Calculated properties

harmonic transition-state theory on rev-vdW-DF2 gives the elementary step SiHBr* + * → SiBr* + H* on W(110) (remark: this method missed its lab check on barriers) a log10 of the forward rate constant in s⁻¹ at 200 °C of 13.0, a log10 of the forward rate constant in s⁻¹ at 300 °C of 13.1, a log10 of the forward rate constant in s⁻¹ at 400 °C of 13.1 and a log10 k<sub>b</sub> (s⁻¹ per site, unit coverages) at 300 °C of 9.0. rev-vdW-DF2 gives dissociation of adsorbed P2 into 2 adsorbed P atoms on Mo(321) (remark: this method missed its lab check; no saddle, as the path falls straight to the products) a proposed-path barrier height above the adsorbed initial state of 0.15 eV. transition-state theory on rev-vdW-DF2//r²SCAN+rVV10 predicts that the etch step (*N)SiF3 + HF(g) + NH3(g) → *NH + NH3(g) + SiF4(g) (HF breaking the last Si-N back bond, with NH3 as the proton's relay; once the site has reacted with 2 HF; the site also has a dative bond to *NH2) on a-Si<sub>3</sub>N<sub>4</sub> surface model with 4.3 NH<sub>2</sub> sites and 4.3 NH sites per nm² (initial d(Si–F) = 1.61, 1.61 and 1.63 Å, d(Si–N) = 1.73 and 2.15 Å at the reacting Si, 1.73 Å bond cleaved, 1.16 nm² supercell) (remark: r2SCAN+rVV10 missed its lab check on barriers; a higher saddle may lie on the way; its edge-sharing tetrahedra may be unusually reactive; one patch of a glass that a learned potential made; one site of one small amorphous model; the surface is metastable, as it has a lower form) has a log₁₀ of the surface reaction rate constant k (s⁻¹) from the adsorbed state at 25 °C of -6.3, a log₁₀ of the surface reaction rate constant k (s⁻¹) from the adsorbed state at 250 °C of 1.4 and a log₁₀ of the surface reaction rate constant k (s⁻¹) from the adsorbed state at 600 °C of 5.5. rev-vdW-DF2 predicts that the reaction Ru(cyclo[CH2CHCHCHCHCH])(cymene)* → Ru(cymene)* + cyclo[CH2CHCHCHCHCH]* on Ru(0001) (cymene: p-cymene) (remark: this method puts whole depositions too far uphill) has a reaction energy at infinite separation of the adsorbed species of -0.69 eV. LAK + Boltzmann transport with a constant mean free path predicts that Cu<sub>2</sub>SnTe<sub>3</sub> in No. 44 (DFT-r2SCAN optimised structure, a<sub>0</sub> < c<sub>0</sub> < b<sub>0</sub>) (remark: the same calculation in r2SCAN missed its lab check; without dispersion, so weakly bound layers or chains may lie too far apart; its Fermi surface is small, so slight doping could change this greatly; it has a gap, or nearly one, in some functional, so may be no metal; a component's sign depends on the scattering that is assumed; so anisotropic that a polycrystal's value can lie far from the mean) has an ordinary Hall effect (OHE) coefficient in a weak a-axis magnetic field at 295 K (negative for electrons) of -304 ×10⁻¹⁰ m³/C, an ordinary R<sub>H</sub> at 295 K (H ∥ b, low-field limit, negative if electron-like) of 195 ×10⁻¹⁰ m³/C, a low-field ordinary Hall coeff. (295 K, B ∥ c, n-type negative) of -385 ×10⁻¹⁰ m³/C and an ordinary R<sub>H</sub> at 295 K (low-field limit, directional average, negative if electron-like) of -165 ×10⁻¹⁰ m³/C. r²SCAN on r²SCAN+rVV10 geometries predicts that a C atom (bonded to 3 H and Si) of gaseous methylsilane (SiH3Me) (isolated, in vacuum) has a net Bader charge of the carbon atom in the ground state of -0.76 e and a Bader charge of C with the core hole (hole charge included) of -1.38 e. HSE predicts that Al on Ti's site next to a vacancy of O in anatase TiO2 in I41/amd (in its lowest form at each charge) (remark: the supercell may bias an open shell's anisotropy; not checked against measurements) has a formation energy at -1% strain under [100] uniaxial stress relative to the unstrained crystal, charge state +2, energetically most favourable orientation, Fermi level at the valence band maximum of -79 meV. RPBE//rev-vdW-DF2 predicts that CH<sub>3</sub>C(O)CHCCH(ads) → CH<sub>3</sub>CCHCCH(ads) + O(ads) on IrAl(110) with mixed Al/Ir termination has an activation energy from the adsorbed reactant of 1.33 eV. transition-state theory with Eckart tunneling on r²SCAN-D4//ωB97X-D3(BJ) gives the ligand-exchange reaction Ir(acac)(CO)<sub>2</sub> + SiH<sub>2</sub>Cl<sub>2</sub> → IrH(CO)<sub>2</sub> + SiHCl<sub>2</sub>OC(CH<sub>3</sub>)(CHC(CH<sub>3</sub>)(O)) in the gas phase (acac: acetylacetonate) (remark: not checked against measurements) a log10 k<sub>HPL</sub> at 100 °C (k in cm³/molecule/s) of -28.1, a log10 k<sub>HPL</sub> at 200 °C (k in cm³/molecule/s) of -25.3, a log10 k<sub>HPL</sub> at 300 °C (k in cm³/molecule/s) of -23.5 and a log10 k<sub>HPL</sub> at 400 °C (k in cm³/molecule/s) of -22.3. r²SCAN+rVV10//rev-vdW-DF2 predicts that Rh(cyclo[CCHCHCHCH])(C2H4)2 adsorbed on Rh(211) (remark: the same calculation in rev-vdW-DF2 missed its lab check; the slab's lower magnetic state isn't used) has a formation energy referenced to solid Rh and gas-phase CH<sub>4</sub> and H<sub>2</sub> of 7.14 eV. r²SCAN+rVV10 gives a C atom (in C7H20NSi, which has no bond to the surface; bonded to 3 H and C; one of 2 alike) of reacted SiMe3(NEt2) (turned into C7H20NSi (with H from the slab, with no bond to the surface)) on amorphous SiO2 with 4.1 OH per nm² (coverage 0.69 per nm²) (remark: one small patch, and a learned potential made the glass; the surface is metastable, as it has a lower form; other products may be lower) a C–H bond length of 1.09 angstrom, a r(C-C) of 1.52 angstrom and a height along the surface normal, measured from the adsorbate-free slab's topmost heavy atom of 2.4 angstrom. DD-r²SCAN predicts that a Ga<sub>In</sub> center in cubic indium sesquioxide (In site type: 6 × O at mean 2.18 Å, spin polarization 1 μB at q = +1 and 0 μB at q = 0) (remark: from an extrapolated curve; such barriers missed their lab check, and real ones can be far lower) has a Marcus barrier for electron capture in charge state +1 of 0.55 eV. TASK on r²SCAN geometries predicts that InAs (F-43m) with C on 3.7% of the As sites (6.6×10²⁰ cm⁻³) (periodic array of neutral dopants, at the undoped r2SCAN+rVV10 lattice, no spin-orbit coupling) (remark: not checked against measurements) has a relative band velocity at E<sub>F</sub> (doped/undoped, with the dopant-array band-folding correction) of 0.97, a retained spectral weight (unfolded band, Fermi surface) of 98 %, a fraction of the band's weight on carbon at the Fermi surface of 2.2 % and a projected weight of the undoped band on the atom to be replaced, at the Fermi surface of 2.8 %. r²SCAN+rVV10 predicts that one Cs atom on suspended single-layer 1H-MoS<sub>2</sub> with a pair of neighbouring V_S in the upper face (remark: this method missed its lab check) has an adsorption energy at the most stable site, relative to the isolated atom (positive = bound) of 3.31 eV, an energy at the penetration transition state, referenced to the free atom of 8.53 eV, a relative energy of the deepest site (zero: Cs atom in its bulk) of -2.54 eV, an energy of the penetration transition state referenced to bulk Cs of 9.30 eV, an energy at the most stable site relative to an adatom on the pristine sheet of -1.13 eV and an energy at the top of the pass-through path measured from the adatom state on the pristine monolayer of 10.70 eV. DFT-LDA gives wz-Al<sub>0.67</sub>Sc<sub>0.33</sub>N with a cation-site In concentration of 8.33% (zero pressure, one Al<sub>28</sub>Sc<sub>16</sub>In<sub>4</sub>N<sub>48</sub> SQS) a c-axis longitudinal acoustic velocity with piezoelectric stiffening of 8.04 km/s. rev-vdW-DF2 predicts that the dissociation step *Al(CH<sub>3</sub>)<sub>3</sub>Cl → *Al(CH<sub>3</sub>)<sub>2</sub>Cl + *CH<sub>3</sub> on the Al-terminated (001) facet of theta-phase CuAl<sub>2</sub> (remark: this method puts whole depositions too far uphill) has a reaction energy at infinite separation of the adsorbed species of -0.54 eV. transition-state theory on rev-vdW-DF2//r²SCAN+rVV10 predicts that the reaction RuO4 → RuO3* + O* (with further changes of bonds, opening one of the surface's Si-Si bonds, with one of its O inserted into a bond of the surface) on Si(100)-(2×1) with two H per dimer, one on each dimer atom (1.18 nm² periodic slab, gas held at 10 Pa) (remark: this method missed its lab check on sticking probabilities; a higher saddle may lie on the way; a lower, reacted state exists; a spin crossing wasn't calculated; a structure isn't fully relaxed; an unconfirmed saddle; other bonds change too; the path was followed in a higher electronic state; with estimated vibrations) has a log10 of the backward rate constant (s⁻¹) at 250 °C of 11.3 and a log10 of the reactive sticking probability at 250 °C of 0.0. LAK ΔSCF on r²SCAN geometries predicts that an In atom (neighbours O at 2.13, 2.14, 2.16, 2.21, 2.22 and 2.38 Å; nearest metal Zn at 3.02 Å) in amorphous In-Zn oxide (In:Zn = 1:3) (defect-free, quenched sample 2) (remark: not checked against measurements; a learned potential made the glass) has a ΔE<sub>B</sub>(In 3d) with respect to the pristine-film In average of -0.18 eV. r²SCAN gives an O atom (neighbours Ga at 1.87 Å (which has 5 O), In at 2.05 Å (5 O), In at 2.14 Å (6 O); 1.94 Å from the defect) at an O vacancy (charge +2; the missing O was bonded to 3 In; nearest metals In at 2.3 Å, In at 2.5 Å, In at 2.7 Å, In at 3.2 Å and Ga at 3.5 Å) in amorphous InGaZnO4 (cooled at 270 K/ps) (remark: not checked against measurements; a learned potential made the glass; without the cell's charged background, about 0.2 eV higher per unit of positive charge; with the core hole its sign may differ) an O 1s XPS binding energy shift (initial-state approximation) referenced to the mean of all O sites in the defect-free film of -0.62 eV and an initial-state O 1s core-level binding energy shift relative to the same atom in the defect-free structure of -0.56 eV. PBE0-D3(BJ)//ωB97X-D3(BJ) gives the gas-phase dissociative ionization e⁻ + InMe(tBu) → InMe + tBu⁺ + 2 e⁻ (remark: not checked against measurements) a thermochemical reaction threshold ΔE(0 K) of 7.35 eV. B3LYP-D4/C-PCM gives the second transition state in the aqueous cleavage of the Si-N bond of Si(NHSiH3)(NH2)2-NHSiH3 (a cluster model of silicon nitride) by water (3 further explicit waters, in pure water, associative path; at this point: H transfer) a Si–N distance to the leaving group of 1.925 angstrom and an imaginary-mode frequency ν<sub>i</sub> (magnitude) of 898 cm-1. scalar-relativistic ωB97M-V predicts that an isolated system of one neutral chromium atom and one neutral thallium atom (lowest state found, referenced to the free atoms) (remark: not checked against measurements) has an interaction energy ΔE<sub>int</sub> at 0.7 Å of 771.1 eV, an interaction energy ΔE<sub>int</sub> at 0.8 Å of 455.5 eV and an interaction energy ΔE<sub>int</sub> at 0.9 Å of 282.2 eV. r²SCAN+rVV10 on rescaled rev-vdW-DF2 geometries predicts that one copper atom incorporated on the silicon sublattice of ScSi at 0.4 Å below the scandium-terminated (010) face (axes c < a < b) (remark: the same calculation in rev-vdW-DF2 missed its lab check on pure metals) has a reaction energy ΔE for host + Cu(s) → Cu-substituted host + Si(s) of 1.05 eV. RPBE + transition-state theory with r²SCAN vibrations predicts that Pt<sub>2</sub>Al<sub>3</sub> in No. 164 (0.2 at% Pt above stoichiometry) (remark: the same calculation in r2SCAN missed its lab check on diffusion in compounds; a lower path may exist) has an activation energy for net-transport (non-tracer) diffusion of whole formula units along the c axis at 300 °C of 1.70 eV, a log10 D<sub>c</sub> of whole formula units (D<sub>c</sub> in cm²/s, net transport along c, not tracer) at 100 °C of -29.8, a log10 D<sub>c</sub> of whole formula units (D<sub>c</sub> in cm²/s, net transport along c, not tracer) at 300 °C of -21.8 and a log10 D<sub>c</sub> of whole formula units (D<sub>c</sub> in cm²/s, net transport along c, not tracer) at 400 °C of -19.6.